formula	space group	system	method	remark	result
amorphous HfO2 with 6.7 OH/nm²	-	reaction O-H* + HfCp2Me2 → O-Hf(C5H5)Me2* + CpH (HfCp2Me2 = bis(cyclopentadienyl)dimethylhafnium) at a full inhibitor layer of trimethoxy(propyl)silane (bound by Si(nPr)(OMe)3 + H* → SiC5H13O2* + CH4O; 2.5 per nm²), less one molecule per cell,, 1.19 nm² surface unit cell, gas-phase pressure of 10 Pa	transition-state theory on rev-vdW-DF2//r2SCAN+rVV10	not checked against measurements; from a constrained structure, not a true saddle; one patch of a glass that a learned potential made; with estimated vibrations	log10[k(250 °C)/s⁻¹] for the adsorbed precursor state reacting -15.6
amorphous InGaZnO4	-	O atom (bonded to 2 Ga and 1 Zn; 3.41 Å from the defect) at an O vacancy holding one H (charge -1; as H on metal; the missing O was bonded to 3 In and 1 Zn; nearest metals Zn at 1.5 Å, Zn at 1.7 Å, Zn at 1.8 Å, Zn at 2.4 Å and Zn at 3.2 Å)	HSE06 on r2SCAN geometries	such values missed their lab check; a learned potential made the glass; metals trap two of the electrons, and in HSE06 such forms are almost never as stable as charge +1; includes a lasting rearrangement of the glass	electric quadrupole coupling constant C_Q of the O-17 nucleus 3.75 MHz
an isolated pair of neutral Ta and Re atoms	-	lowest electronic state found, classical scattering by the repulsive part of the potential, by centre-of-mass energy	scalar-relativistic LDA	not checked against measurements	momentum-transfer cross section at 100 eV 4.86 Å²; momentum-transfer cross section at 300 eV 3.41 Å²; momentum-transfer cross section at 1000 eV 2.11 Å²; momentum-transfer cross section at 3000 eV 1.26 Å²
gas-phase dissociative electron attachment e⁻ + tBuCOOH → (CH3)3CCO⁻ + OH	-	parent molecule: pivalic acid	CCSD(T)//ωB97X-D3(BJ)	not checked against measurements	thermodynamic energy threshold E_thr at 0 K 4.08 eV
CuPd	Pm-3m, no. 221	shear displacement of 1/2[1-11] across the (110) slip plane	LDA on r2SCAN geometries	not checked against measurements	γ_us (normal and lateral relaxation) 493 mJ/m²
amorphous indium-gallium oxide (1:1 In:Ga)	-	O atom (neighbours Ga at 1.84 Å (which has 4 O), Ga at 1.89 Å (4 O), In at 2.23 Å (5 O); 2.31 Å from the defect) at interstitial H (charge -1; as H on metal; nearest metals Ga at 1.6 Å, In at 1.8 Å, Ga at 3.3 Å, In at 3.3 Å and In at 3.5 Å)	LAK ΔSCF on r2SCAN geometries	not checked against measurements; a learned potential made the glass; usually not the lowest form at this charge; includes a lasting rearrangement of the glass; without the cell's charged background, about 0.2 eV higher per unit of positive charge	oxygen 1s core-level binding energy minus its mean value in the film without defects -0.22 eV
aqueous [Sn(CH3N5)(OH)(H2O)2]⁺	-	seesaw, singlet, ligand bound by 1 ring N, protonated at ring N; ligand, in any protonation state: 5-aminotetrazolate	ωB97M-V/SMD//B3LYP-D4 with 12 explicit outer waters	-	summed IAO partial charge of the outer waters 0.27 e
the gas-phase ion-pair formation e⁻ + YCl2Br → YClBr⁺ + Cl⁻ + e⁻	-	-	CCSD(T)//ωB97X-D3(BJ)	not checked against measurements	thermodynamic energy threshold E_thr at 0 K 8.40 eV
reaction HCl + In(OH)2(NH2)(H2O) → NH3 + InCl(OH)2(H2O) in aqueous solution	-	pure water as a continuum only, non-dissociated solutes at 1 mol/L	DLPNO-CCSD(T)/CBS//B3LYP-D4 plus ωB97M-V/SMD solvation	checked against only a few measurements	free-energy change ΔG from reactants to products at 25 °C -53.9 kJ/mol
dissociation of adsorbed CCHCHCHCHC into adsorbed CHCHCHC and CHC on the Si-terminated C54 TiSi2(111) surface	-	-	r2SCAN+rVV10//rev-vdW-DF2	not checked against measurements; the surface itself rearranges	ΔE_rxn (species adsorbed separately) 0.35 eV
CCHCHCHCHCC* + O* → CCHCHCCHCC* + OH* on Ru(10-15)	-	-	rev-vdW-DF2	not checked against measurements	ΔE_rxn (species adsorbed separately) 0.01 eV
isolated neutral Ti–Cs atom pair	-	lowest-energy electronic solution found, vs. two non-interacting atoms	scalar-relativistic ωB97M-V	not checked against measurements	V(r = 2.2 Å) 1.991 eV; V(r = 2.4 Å) 0.886 eV; V(r = 2.6 Å) 0.314 eV; V(r = 2.8 Å) -0.030 eV
bare Cu2O(111) surface	-	ordered monolayer of the carboxylic acid C13H26O2 (R-COOH → RCOO* + H*, R = dodecyl, H* on a surface anion), Γ = 4.84 molecules nm⁻², 3/cell	optB88-vdW on rev-vdW-DF2 geometries	this kind of calculation missed its lab check; such changes were mostly too negative; a non-stoichiometric surface may be more stable; not every molecule is bonded to the surface; protons moved, so the layer isn't quite the equation's product; includes a rearrangement of the surface	work function change upon coating (vacuum level shift, no band bending) -1.53 eV
O-vacancy defect near the interface of an amorphous HfO2 film on amorphous SiO2	-	layer: amorphous HfO2, distance from interface 1: 5.5 Å, bonded atoms: 3 Hf	HSE06	one site in one model; this method missed its lab check	A_iso(177Hf) of the atom with the highest spin population, q = +1 287.7 MHz
step HCOOH* + O* → HCOO* + OH* on Mo(110) with a preadsorbed O coverage of 6.2 nm⁻²	-	lateral cell area: 1.12 nm²	r2SCAN+rVV10//rev-vdW-DF2	not checked against measurements; the layer rearranges into a higher form than its reference, and a lower one may exist	ΔE_rxn (species adsorbed separately) -0.41 eV
otherwise H-covered Si(001)-(2×1) with SB steps (rebonded)	-	reaction Ge2H6(g) → GeH3* + GeH3* (dissociative adsorption; GeH3 goes to the Ge atom and GeH3 to the Si atom) at two neighbouring rebonded atoms at a step's foot (bare Si and bare Ge), lateral cell area of 4.73 nm²	r2SCAN+rVV10	not checked against measurements; other bonds change too; the product isn't quite the equation's	reaction energy relative to the separated reactants -1.18 eV
anation of [Ga(H2O)6]³⁺ by C2F3O2⁻ in aqueous medium to yield [Ga(C2F3O2)(H2O)5]²⁺ and H2O	-	ligand, in any protonation state: trifluoroacetate	r2SCAN-D4/SMD//B3LYP-D4 with 12 explicit outer waters	the same calculation in ωB97M-V/SMD missed its lab check; the method's mean absolute error on like measurements is 1.9 log units	decadic logarithm of the complexation constant at 25 °C 2.9
Cu	Fm-3m, no. 225	fluorine interstitial defect (F_i)	r²SCAN	not checked against measurements	formation energy above that of the most favorable F site 0.89 eV
GaSb	F-43m, no. 216	non-dissociated screw dislocation, Burgers vector 1/2⟨110⟩, line along ⟨110⟩, core structure: glide set, reconstructed with a double period, dipole array with cores 21 Å apart	dielectric-dependent r2SCAN hybrid on r2SCAN geometries	the same calculation in HSE06 missed its lab check	highest occupied electronic state referenced to the bulk valence band edge (bulk E_g = 0.7 eV) 0.12 eV; E_LUMO − E_VBM(bulk) (bulk E_g = 0.7 eV) 0.54 eV
amorphous indium-gallium oxide (3:1 In:Ga)	-	O atom (bonded to 4 In; 3.71 Å from the defect) at an O vacancy (charge +2; the missing O was bonded to 2 In and 1 Ga; nearest metals In at 2.1 Å, Ga at 2.4 Å, In at 2.8 Å, In at 3.1 Å and In at 3.5 Å)	HSE06 on r2SCAN geometries	such values missed their lab check; a learned potential made the glass; includes a lasting rearrangement of the glass	electric quadrupole coupling constant C_Q of the O-17 nucleus 2.54 MHz
wurtzite AlN	-	ruthenium replacing aluminum (RuAl), defect charge +1, conc. 1E20 cm-3, w/o free-carrier scattering, directional avg.	PBEsol (partly with r2SCAN force constants) + T-matrix and Boltzmann transport	the same calculation in r2SCAN missed its lab check on dopants that give free carriers; the defect's scattering is probably a little low; from a small supercell, whose images affect the defect strongly	lattice thermal conductivity κ_L at 200 K 156 W/(m K); lattice thermal conductivity κ_L at 400 K 94.7 W/(m K); lattice thermal conductivity κ_L at 600 K 69.2 W/(m K)
Al7GaN8	Cm, no. 8	magnesium interstitial defect (Mg_i), chemically ordered alloy, elemental reservoirs (Δμ_i = 0 for all species)	rev-vdW-DF2 with HSE06 band edges	a lower state may be missing; not checked against measurements	formation energy for E_F in the middle of the band gap 4.26 eV; most stable charge state with the Fermi level at midgap 2 e
an isolated pair of neutral O and Lu atoms	-	lowest electronic state found, relative to the separate atoms	scalar-relativistic ωB97M-V	not checked against measurements	V(r = 1.1 Å) 23.43 eV; V(r = 1.2 Å) 11.35 eV; V(r = 1.3 Å) 3.706 eV; V(r = 1.4 Å) -1.151 eV; V(r = 1.5 Å) -4.112 eV
breaking of the silicon-silicon bond in SiH(SiH3)2-SiH3 (a molecular model of silicon) by the NH2O⁻ ion in water	-	explicit solvation by 3 further H2O, 1 mol dm⁻³ etchant, by an associative mechanism	ωB97M-V/SMD//B3LYP-D4	this method missed its lab check; no saddle was found, so a constrained structure stands in for it	relative electronic energy of TS2 (Si–Si scission, separated reactants = 0) 0.7 kJ/mol